DFT results

Within MACE-MPA-0 (machine-learned potential), AgSc$_2$Zn [Pmma] ((001) in-plane biaxial strain of +0.5%) is found to have a volume of 19.7 Å³ per atom.